Simulation summary

With GGA-PBEsol, we obtain for Mg5PrY2 [I4/mmm] a magnetic moment per atom of 0.32 μB per atom.

Calculations on Cr3Fe5 [Cmmm] (+2% biaxial strain in (001), no Poisson relaxation) with r²SCAN (remark: doubtful) yield a magnetic moment per atom of 0.33 μB per atom.

With rev-vdW-DF2, we obtain for Mn6NiBi2 [P-62m] ((10-10)-plane biaxial strain: -2%) a magnetic moment per atom of 0.03 μB per atom.

With GAM, we obtain for ZrNbMn4 [F-43m] (magnetic configuration: parallel) a magnetic moment per atom of 0.93 μB per atom.

Calculations on PuTe [Pm-3m] with vdW-DF2 yield a magnetic moment per atom of 2.99 μB per atom.

Calculations on fcc Co (uniaxial [001] strain of -2%) with DFT-LDA yield a magnetic moment per atom of 1.49 μB per atom. In experiments on unstrained Co (fcc, Fm-3m), the saturation moment per atom is 1.75 μB.

With HISS, we obtain for In3TiSn2O6 [C2/c] a magnetic moment per atom of 0.13 μB per atom.

Calculations on Cr2TaNbC4 [R-3m] (R-3m order with 40% unlike pairs) with GAM yield a magnetic moment per atom of 0.53 μB per atom.

Calculations on MoVSeTe3 [P3m1] with HSE yield a magnetic moment per atom of 0.19 μB per atom.

Calculations on FeAl [Pm-3m] (-0.8% biaxial strain in the (111) plane) with rev-vdW-DF2 yield a magnetic moment per atom of 0.31 μB per atom.

Calculations on Ag2FeCuAs2O8 [P-4] with HSE (remark: doubtful: it relaxed to a cell whose proportions differ from the given one's by over 8%) yield a magnetic moment per atom of 0.36 μB per atom.

With B3PW91, we obtain for Ba2CoZnO2S2 [P3m1] (on the lattice of Sr2CoZnO2S2) a magnetic moment per atom of 0.38 μB per atom.

With r²SCAN, we obtain for IrCoAl2 [P4/mmm] a magnetic moment per atom of 0.10 μB per atom.

With r²SCAN, we obtain for Ba5Cr2V3O14 [P1] a magnetic moment per atom of 0.21 μB per atom.

Calculations on Mo4IrCoSi2 [P-4m2] with DFT-LDA yield a magnetic moment per atom of 0.12 μB per atom.

With optB86b-vdW, we obtain for Fe4Cd3Ge [P4/mmm] (on the lattice of Fe4Al3Ge) a magnetic moment per atom of 0.59 μB per atom.

With GGA-PBEsol, we obtain for YFe3Ni2 [P6/mmm] a magnetic moment per atom of 1.20 μB per atom.

Calculations on LiGaMn2O6 [R3] (spins alternating (0001) planes) with LMBJ yield a magnetic moment per atom of 0.00 μB per atom.

With DFT-LDA, we obtain for U4ReOsAl6 [P-3m1] (+4.5% uniaxial strain along [0001]) a magnetic moment per atom of 0.54 μB per atom.

Calculations on Ru2Ir9Co [P4/mmm] ((001)-plane biaxial strain: -2.4%) with PBEsol+SOC (remark: doubtful) yield a magnetic moment per atom of 0.04 μB per atom.

With GAM, we obtain for CoNi5Al [I4mm] a magnetic moment per atom of 0.59 μB per atom.

Calculations on TiCr2NbO8 [C222] with r2SCAN+SOC yield a magnetic moment per atom of 0.42 μB per atom.

With r²SCAN, we obtain for Ti2FePtCo2Al2 [P-4m2] a magnetic moment per atom of 0.25 μB per atom.

Calculations on SnV2S6 [C2/m] (spins antiparallel between neighbouring (010) planes) with HSE06+D3(BJ) yield a magnetic moment per atom of 0.02 μB per atom.